First-principles data

- gas-phase dissociative ionization e⁻ + RhCp(CNMe) → RhCp + CNMe⁺ + 2 e⁻, CNMe: methyl isocyanide: r2SCAN-D4//ωB97X-D3(BJ) (remark: not checked against measurements; a ground state's spin is unsure) thermodynamic energy threshold E_thr at 0 K 13.34 eV
- the gas-phase dissociative ionization e⁻ + GeF4(thf) → GeF4⁺ + THF + 2 e⁻, thf: tetrahydrofuran: B2GP-PLYP-D3(BJ)//ωB97X-D3(BJ) (remark: not checked against measurements) thermodynamic energy threshold E_thr at 0 K 15.55 eV
- electron-impact ion-pair formation from gas-phase IrI(CO)2 producing IrI(CO)⁻ and CO⁺: CCSD(T)//ωB97X-D3(BJ) (remark: not checked against measurements) thermodynamic energy threshold E_thr at 0 K 13.11 eV
- gas-phase dissociative ionization e⁻ + MeCH=NH → CH3CNH + H⁺ + 2 e⁻, parent molecule: ethanimine: CCSD(T)//ωB97X-D3(BJ) thermodynamic energy threshold E_thr at 0 K 17.66 eV
- SnCl2⁻ + Br dissociation channel of electron attachment to an isolated SnCl2Br molecule: PBE0-D3(BJ)//ωB97X-D3(BJ) (remark: not checked against measurements) thermodynamic energy threshold E_thr at 0 K -0.17 eV
- gas-phase dissociative electron attachment e⁻ + isoprene → CH3C(CH2)CCH2⁻ + H, parent molecule: 2-methyl-1,3-butadiene: B2GP-PLYP-D3(BJ)//ωB97X-D3(BJ) (remark: not checked against measurements) thermodynamic energy threshold E_thr at 0 K 3.48 eV
- gas-phase reaction e + TeCl → Cl⁺ + Te + 2e: r2SCAN-D4//ωB97X-D3(BJ) (remark: not checked against measurements) thermodynamic energy threshold E_thr at 0 K 15.75 eV
- the gas-phase dissociative electron attachment e⁻ + CMe2 → CMe + CH3⁻: ωB97M-V//ωB97X-D3(BJ) (remark: not checked against measurements; a ground state's spin is unsure) thermodynamic energy threshold E_thr at 0 K 3.52 eV
- the gas-phase dissociative ionization e⁻ + OsOF → OsO⁺ + F + 2 e⁻: r2SCAN-D4//ωB97X-D3(BJ) (remark: not checked against measurements; a ground state's spin is unsure) thermodynamic energy threshold E_thr at 0 K 14.04 eV
- gas-phase dissociative ionization e⁻ + SnMe3(OPh) → SnMe3 + OPh⁺ + 2 e⁻: PBE0-D3(BJ)//ωB97X-D3(BJ) (remark: not checked against measurements) thermodynamic energy threshold E_thr at 0 K 11.53 eV
- gas-phase ion-pair formation e⁻ + HfCp2H → HfCpH⁺ + Cp⁻ + e⁻: r2SCAN-D4//ωB97X-D3(BJ) (remark: not checked against measurements) thermodynamic energy threshold E_thr at 0 K 9.26 eV
- the gas-phase ion-pair formation e⁻ + CoFCl → CoF⁺ + Cl⁻ + e⁻: PBE0-D3(BJ)//ωB97X-D3(BJ) (remark: not checked against measurements) thermodynamic energy threshold E_thr at 0 K 9.48 eV
- gas-phase ion-pair formation e⁻ + ZrH(NHMe)3 → ZrH(NHMe)2⁺ + NHMe⁻ + e⁻: B2GP-PLYP-D3(BJ)//ωB97X-D3(BJ) (remark: not checked against measurements) thermodynamic energy threshold E_thr at 0 K 9.66 eV
- V(OH)3⁻ + O dissociation channel of electron attachment to an isolated VO(OH)3 molecule: ωB97M-V//ωB97X-D3(BJ) (remark: not checked against measurements; unsure, as CCSD(T) disagrees) thermodynamic energy threshold E_thr at 0 K 4.82 eV
- loss of a neutral Au atom on electron ionization of gaseous Au(C2H4) to leave C2H4⁺ and 2 free electrons: r2SCAN-D4//ωB97X-D3(BJ) (remark: not checked against measurements) thermodynamic energy threshold E_thr at 0 K 10.98 eV
- the gas-phase dissociative ionization e⁻ + AuCl(C2H4) → AuCl + C2H4⁺ + 2 e⁻: B2GP-PLYP-D3(BJ)//ωB97X-D3(BJ) (remark: not checked against measurements) thermodynamic energy threshold E_thr at 0 K 12.46 eV